Computed values

Compound; Case; Method; Remark; Quadrupole coupling C_Q of ¹⁷O [MHz]
amorphous InGaZnO4 (a-InGaZnO4); "O atom (bonded to 1 In, 1 Ga and 2 Zn; 2.85 Å from the defect) at interstitial H (charge +1; as a hydroxyl; nearest metals Zn at 2.2 Å, In at 2.6 Å, Ga at 2.7 Å, In at 2.8 Å and Ga at 2.9 Å)"; LAK on r2SCAN geometries; "such values missed their lab check; a learned potential made the glass"; 1.12